Compound & Symmetry & Theory & Result \\
\hline
Hf6GeBi2 & P-62m & DFT-r2SCAN & unsigned quadrupole coupling constant (QCC) of Bi 40.1 MHz; frequency of the uppermost Bi NQR line 6.68 MHz \\
LaCu4Ge2 & Cmmm & DFT-r2SCAN & unsigned quadrupole coupling constant (QCC) of Ge 48.6 MHz; frequency of the uppermost Ge NQR line 8.10 MHz \\
La$_3$NiGa$_5$ intermetallic & P$\bar{6}$2m & DFT-r2SCAN & unsigned quadrupole coupling constant (QCC) of Ni 10.8 MHz; frequency of the uppermost Ni NQR line 5.39 MHz \\
Ru2PdZn9 & P4/mmm & DFT-r2SCAN & unsigned quadrupole coupling constant (QCC) of Pd 13.0 MHz; frequency of the uppermost Pd NQR line 3.89 MHz \\
C$_{13}$H$_8$BrI$_2$NO & P$\bar{1}$ & r2SCAN+rVV10 & unsigned quadrupole coupling constant (QCC) of N 3.82 MHz; frequency of the uppermost N NQR line 2.87 MHz; electric field gradient V$_{zz}$ at Br 73.2 ×10²¹ V/m²; η$_Q$(Br) 0.07; unsigned quadrupole coupling constant (QCC) of Br 546 MHz; frequency of the uppermost Br NQR line 273 MHz \\
Cs$_2$ZrAs$_2$ (cesium zirconium arsenide) & Ibam & r2SCAN+rVV10 & unsigned quadrupole coupling constant (QCC) of Zr 43.3 MHz; frequency of the uppermost Zr NQR line 13.0 MHz; electric field gradient V$_{zz}$ at As 9.90 ×10²¹ V/m²; η$_Q$(As) 0.30; unsigned quadrupole coupling constant (QCC) of As 74.5 MHz; frequency of the uppermost As NQR line 37.8 MHz \\
β-Ag$_3$VO$_4$ & - & DFT-r2SCAN & unsigned quadrupole coupling constant (QCC) of O 0.745 MHz; frequency of the uppermost O NQR line 0.223 MHz \\
SrNi$_2$Si (strontium nickel silicide) & P6$_3$/mmc & DFT-r2SCAN & unsigned quadrupole coupling constant (QCC) of Ni 17.7 MHz; frequency of the uppermost Ni NQR line 8.85 MHz; electric field gradient V$_{zz}$ at Si 5.47 ×10²¹ V/m²; η$_Q$(Si) 0.00 \\
C$_{20}$H$_{22}$B$_2$N$_2$O$_{14}$ & P$\bar{1}$ & r2SCAN+rVV10 & unsigned quadrupole coupling constant (QCC) of N 1.10 MHz; frequency of the uppermost N NQR line 1.05 MHz \\
C$_7$H$_3$N$_2$NaO$_6$ & P3$_1$21 & r2SCAN+rVV10 & unsigned quadrupole coupling constant (QCC) of N 1.23 MHz; frequency of the uppermost N NQR line 0.943 MHz \\
SrCaNiF$_6$ (strontium calcium nickel fluoride) & P$\bar{3}$1c & r2SCAN+U & unsigned quadrupole coupling constant (QCC) of Ca 2.38 MHz; frequency of the uppermost Ca NQR line 0.511 MHz; electric field gradient V$_{zz}$ at Ni 0.057 ×10²¹ V/m²; η$_Q$(Ni) 0.00; unsigned quadrupole coupling constant (QCC) of Ni 0.223 MHz; frequency of the uppermost Ni NQR line 0.111 MHz \\
RbNa$_2$NbBr$_8$ (rubidium sodium niobium bromide) & P$\bar{1}$ & r2SCAN+rVV10 & unsigned quadrupole coupling constant (QCC) of Na 2.96 MHz; frequency of the uppermost Na NQR line 1.56 MHz; electric field gradient V$_{zz}$ at Nb -5.06 ×10²¹ V/m²; η$_Q$(Nb) 0.90; unsigned quadrupole coupling constant (QCC) of Nb 39.1 MHz; frequency of the uppermost Nb NQR line 6.07 MHz \\
CrNi$_{14}$Zn intermetallic & P4/mmm & DFT-r2SCAN & unsigned quadrupole coupling constant (QCC) of Zn 0.330 MHz; frequency of the uppermost Zn NQR line 0.099 MHz \\
TaPdGa intermetallic & I4mm & DFT-r2SCAN & unsigned quadrupole coupling constant (QCC) of Pd 10.5 MHz; frequency of the uppermost Pd NQR line 3.14 MHz; electric field gradient V$_{zz}$ at Ga -3.88 ×10²¹ V/m²; η$_Q$(Ga) 0.00; unsigned quadrupole coupling constant (QCC) of Ga 16.0 MHz; frequency of the uppermost Ga NQR line 8.02 MHz \\
GdPdPtIn & P63mc & DFT-r2SCAN & unsigned quadrupole coupling constant (QCC) of Pd 59.8 MHz; frequency of the uppermost Pd NQR line 17.9 MHz; electric field gradient V$_{zz}$ at In 17.4 ×10²¹ V/m²; η$_Q$(In) 0.00; unsigned quadrupole coupling constant (QCC) of In 324 MHz; frequency of the uppermost In NQR line 54.1 MHz \\
Zn$_2$CoCl$_6$ (zinc cobalt chloride) & C2/c & r2SCAN+U+rVV10 & unsigned quadrupole coupling constant (QCC) of Co 36.2 MHz; frequency of the uppermost Co NQR line 7.69 MHz \\
Sr$_2$CuO$_2$Br$_2$ & I4/mmm & r2SCAN+U+rVV10 & unsigned quadrupole coupling constant (QCC) of Cu 53.4 MHz; frequency of the uppermost Cu NQR line 26.7 MHz; electric field gradient V$_{zz}$ at O 10.6 ×10²¹ V/m²; η$_Q$(O) 0.30; unsigned quadrupole coupling constant (QCC) of O 6.58 MHz; frequency of the uppermost O NQR line 1.94 MHz \\
SrScGa & P4/nmm & DFT-r2SCAN & unsigned quadrupole coupling constant (QCC) of Sc 15.3 MHz; frequency of the uppermost Sc NQR line 3.28 MHz; electric field gradient V$_{zz}$ at Ga 5.76 ×10²¹ V/m²; η$_Q$(Ga) 0.00; unsigned quadrupole coupling constant (QCC) of Ga 23.8 MHz; frequency of the uppermost Ga NQR line 11.9 MHz \\
Fe6GaGe & P4/mmm & DFT-r2SCAN & unsigned quadrupole coupling constant (QCC) of Ge 0.549 MHz; frequency of the uppermost Ge NQR line 0.091 MHz \\
BiInBr$_4$ (bismuth indium bromide) & C2/c & r2SCAN+rVV10 & unsigned quadrupole coupling constant (QCC) of In 60.8 MHz; frequency of the uppermost In NQR line 9.81 MHz \\
CuMnFeTe$_3$ (copper manganese iron telluride) & P2$_1$/m & r2SCAN+rVV10 & unsigned quadrupole coupling constant (QCC) of Mn 12.5 MHz; frequency of the uppermost Mn NQR line 3.73 MHz; electric field gradient V$_{zz}$ at Fe -2.01 ×10²¹ V/m²; η$_Q$(Fe) 0.71 \\
RbKHgZnAs$_2$ & P3m1 & r2SCAN+rVV10 & unsigned quadrupole coupling constant (QCC) of K 1.11 MHz; frequency of the uppermost K NQR line 0.555 MHz; electric field gradient V$_{zz}$ at Zn 11.3 ×10²¹ V/m²; η$_Q$(Zn) 0.00; unsigned quadrupole coupling constant (QCC) of Zn 33.3 MHz; frequency of the uppermost Zn NQR line 9.99 MHz \\
C$_{12}$H$_{34}$Cl$_2$N$_2$O$_2$ & P$\bar{1}$ & r2SCAN+rVV10 & unsigned quadrupole coupling constant (QCC) of N 0.173 MHz; frequency of the uppermost N NQR line 0.139 MHz; electric field gradient V$_{zz}$ at Cl -1.61 ×10²¹ V/m²; η$_Q$(Cl) 0.17; unsigned quadrupole coupling constant (QCC) of Cl 3.19 MHz; frequency of the uppermost Cl NQR line 1.60 MHz \\
Na$_2$Cr(AsO$_4$)(CO$_3$) & P2$_1$/m & r2SCAN+U & unsigned quadrupole coupling constant (QCC) of Cr 2.35 MHz; frequency of the uppermost Cr NQR line 1.18 MHz; electric field gradient V$_{zz}$ at C 2.90 ×10²¹ V/m²; η$_Q$(C) 0.40; electric field gradient V$_{zz}$ at As -2.48 ×10²¹ V/m²; η$_Q$(As) 0.15 \\
Ba$_2$UO$_2$N$_2$ & I4/mmm & DFT-r2SCAN & unsigned quadrupole coupling constant (QCC) of N 0.411 MHz; frequency of the uppermost N NQR line 0.333 MHz \\
MgHfIn2 & P4/mmm & DFT-r2SCAN & unsigned quadrupole coupling constant (QCC) of Hf 1617 MHz; frequency of the uppermost Hf NQR line 346 MHz; electric field gradient V$_{zz}$ at In -8.85 ×10²¹ V/m²; η$_Q$(In) 0.00; unsigned quadrupole coupling constant (QCC) of In 165 MHz; frequency of the uppermost In NQR line 27.5 MHz \\
KLiZnP$_2$O$_7$ & Pmc2$_1$ & DFT-r2SCAN & unsigned quadrupole coupling constant (QCC) of Zn 8.31 MHz; frequency of the uppermost Zn NQR line 2.32 MHz \\
CoRuTe$_4$ (cobalt ruthenium telluride) & P2$_1$/c & DFT-r2SCAN & unsigned quadrupole coupling constant (QCC) of Ru 53.6 MHz; frequency of the uppermost Ru NQR line 15.6 MHz \\
Rb$_3$NaMn$_2$O$_8$ (rubidium sodium manganese oxide) & P$\bar{3}$m1 & r2SCAN+U & unsigned quadrupole coupling constant (QCC) of Mn 76.7 MHz; frequency of the uppermost Mn NQR line 23.0 MHz \\
Tl$_3$In$_2$GaI$_6$ (thallium indium gallium iodide) & C2/m & r2SCAN+rVV10 & unsigned quadrupole coupling constant (QCC) of Ga 2.89 MHz; frequency of the uppermost Ga NQR line 1.49 MHz \\
Cu$_2$MgSiS$_4$ & I$\bar{4}$2m & DFT-r2SCAN & unsigned quadrupole coupling constant (QCC) of Mg 6.55 MHz; frequency of the uppermost Mg NQR line 1.97 MHz; electric field gradient V$_{zz}$ at Si -0.021 ×10²¹ V/m²; η$_Q$(Si) 0.00; electric field gradient V$_{zz}$ at S 10.1 ×10²¹ V/m²; η$_Q$(S) 0.16 \\
Zr$_3$Pd$_3$Zn$_2$Al intermetallic & Amm2 & DFT-r2SCAN & unsigned quadrupole coupling constant (QCC) of Al 2.11 MHz; frequency of the uppermost Al NQR line 0.580 MHz \\